Formula & Symmetry & Case & Functional & Remark & Substitution energy [eV] \\
\hline
HfS$_{4}$Sn & No. 156 & La-for-Hf substitution (site 1 of 2), 1/6 substitution & rVV10 & - & 0.5 \\
STe$_{2}$Zn$_{3}$ & No. 21 & Cd-for-Zn substitution (next to 4 Te), 1/12 substitution & r2SCAN+D3(BJ) & doubtful: it includes the strain energy of another functional's geometry & 0.2 \\
Mo$_{3}$S$_{4}$Se$_{4}$Ta & No. 1 & As-for-Se substitution (site 3 of 4), 1/8 substitution & r2SCAN+D3(BJ) & - & 1.5 \\
AsCs$_{2}$Li$_{4}$Sb & No. 25 & Pb-for-Li substitution (next to 1 As, 3 Li and 2 Sb), 1/16 substitution & SevenNet-l3i5 (machine-learned potential) & - & 0.7 \\
AlCu$_{4}$Sc & No. 216 & Sn-for-Al substitution, 1/4 substitution & DFT (LDA) & doubtful: it includes the strain energy of another functional's geometry & 0.1 \\
Ag$_{5}$Se$_{4}$ & No. 87 & Sb-for-Ag substitution (6-fold site), 1/15 substitution & DFT-PBEsol & - & -0.5 \\
CsCuK$_{4}$O$_{2}$Se & No. 123 & As-for-O substitution, 1/8 substitution & r2SCAN+D3(BJ) & - & 4.2 \\
CdHg3Se4 & I-42m & Cl substituting for Se, 1 in 16 & mBEEF & doubtful: it includes the strain energy of another functional's geometry & -0.6 \\
discandium trisulfide & No. 148 & Ti-for-Sc substitution (site 1 of 3), 1/12 substitution & hybrid DFT (HSE06) & - & 1.6 \\
Ni$_{7}$P$_{4}$Sc$_{3}$ & No. 12 & Mn-for-Ni substitution (site 2 of 4), 1/14 substitution & r2SCAN+rVV10 & doubtful: it includes the strain energy of another functional's geometry & 0.2 \\
La3MnGaSe7 & P63 & Te substituting for Se (site 2 of 3), 1 in 28 & r2SCAN+rVV10 & not the ground state; doubtful: it includes the strain energy of another functional's geometry & 0.9 \\
Sr$_{5}$Tl$_{3}$ & No. 69 & Cd-for-Tl substitution (10-fold site), 1/12 substitution & MACE-MPA-0 (machine-learned potential) & doubtful: it relaxed to a cell whose proportions differ from the given one's by over 8% & 0.4 \\
AlB$_{2}$N$_{3}$ & No. 6 & S-for-N substitution (site 4 of 6), 1/36 substitution & DFT-PBEsol & doubtful: the cell isn't fully relaxed & 4.1 \\
Sn8GeSi7 & P-4 & In substituting for Sn (site 2 of 4), 1 in 16 & PET-OMAD-S (machine-learned potential) & - & 0.3 \\
In2AlN2As & Imm2 & Ge substituting for In, 1 in 10 & DFT-PBEsol & - & 0.7 \\
Sr3BiO6 & R-3 & Sn substituting for Bi (site 2 of 2), 1 in 4 & r2SCAN+D3(BJ) & - & -0.4 \\
BeHg5Te6 & Cm & Ag substituting for Hg (site 1 of 3), 1 in 15 & r2SCAN+D3(BJ)-ATM & - & 0.5 \\
rhombohedral dibismuth triselenide & No. 166 & Sc-for-Bi substitution, 1/14 substitution & rVV10 & - & -3.0 \\
ThGe & Fm-3m & Si substituting for Ge, 1 in 16 & MACE-MPA-0 (machine-learned potential) & - & 0.3 \\
AsB$_{4}$NP$_{2}$ & No. 8 & Si-for-B substitution (next to 3 As and 1 P), 1/16 substitution & DFT-PBEsol & - & 2.8 \\
L11 CuPt & No. 166 & Au-for-Pt substitution, 1/16 substitution & DFT-PBEsol & doubtful & 0.4 \\
Nb$_{6}$PdV & No. 139 & Ni-for-Pd substitution, 1/4 substitution & N12 & doubtful: it includes the strain energy of another functional's geometry & 0.4 \\
Ag$_{2}$MoPd$_{9}$ & No. 123 & In-for-Ag substitution, 1/4 substitution & DFT-PBEsol & - & -1.8 \\
GaPPd$_{5}$ & No. 123 & Al-for-Ga substitution, 1/4 substitution & r2SCAN+D3(BJ)+SOC & doubtful: it includes the strain energy of another functional's geometry & -0.6 \\
CrB-type yttrium monosilicide & No. 63 & Hf-for-Y substitution, 1/16 substitution & PET-MAD-S 1.6 (machine-learned potential) & - & 0.7 \\
Sn$_{2}$Zn & No. 225 & Hg-for-Zn substitution, 1/8 substitution & r2SCAN+SOC & - & 0.2 \\
AsGa$_{2}$In$_{2}$P$_{3}$ & No. 8 & Al-for-In substitution (next to 4 P), 1/8 substitution & DFT (r2SCAN) & - & -0.7 \\
ilmenite-type nickel titanium trioxide & - & P-for-O substitution, 1/24 substitution & DFT-PBEsol & not the ground state & 5.3 \\
L12 Fe$_{3}$Ge & - & Be-for-Fe substitution, 1/24 substitution & SOGGA & doubtful: it includes the strain energy of another functional's geometry & 0.3 \\
MgRh2BiO6 & R3 & F substituting for O (3-fold site), 1 in 24 & SevenNet-0 (machine-learned potential) & - & -1.2 \\
CdMgSe$_{4}$Zn$_{2}$ & No. 25 & In-for-Mg substitution, 1/4 substitution & hybrid DFT (HSE06) & - & 2.7 \\
ytterbium dirhodium disilicide & No. 139 & Fe-for-Rh substitution, 1/10 substitution & DFT (r2SCAN) & - & 1.7 \\